Computed values

With r2SCAN meta-GGA, we obtain for ZrTi6VN4 (space group Amm2) a lattice constant a of 6.098 Å, a lattice constant b of 6.999 Å and a lattice constant c of 7.076 Å. Calculations on KRhTe2 (space group R3m) with HISS yield a calculated widest gap near the Fermi level of 1.186 eV and a calculated gap between filled and empty levels of 1.186 eV. Calculations on a (100)-oriented surface of NdZnAsO (space group P4/nmm) (thickness t = 8.0 Å) with GGA-PBEsol (remark: doubtful: the result may have an error that comes from the set-up or the analysis) yield a largest spin moment on one atom of 2.913 μB. With PBEsol+D3, we obtain for a (100)-oriented surface of Ga4AlN3P2 (space group C2) (thickness t = 15.4 Å) (remark: doubtful: it includes the strain energy of another functional's geometry) a surface energy of 2.24 J/m2. With PET-MAD-S 1.6 (machine-learned potential), we obtain for Ta4Pd (space group Fmmm) a formation energy of -0.11 eV/atom. Calculations on a neutral Ag-site vacancy (site 3 of 3) in Pt2Ag3 (space group P2/m) (30-atom supercell, Pt-rich conditions) with HSE06 hybrid DFT (remark: doubtful: it includes the strain energy of another functional's geometry) yield a formation energy of 0.97 eV. Calculations on an I-for-Te substitution in Ga2S2Te (space group I41md) (site fraction 1/6) with HSE06 hybrid DFT yield a calculated widest gap near the Fermi level of 2.330 eV and a calculated gap between filled and empty levels of 0.000 eV. Calculations on YSeF (space group P63/mmc) with HSE06 hybrid DFT yield a lattice constant a of 4.081 Å, a lattice constant c of 17.83 Å, a density of 4.827 g/cm³, a mean distance to the nearest neighbour of 2.597 Å and a shortest distance between two atoms of 2.356 Å.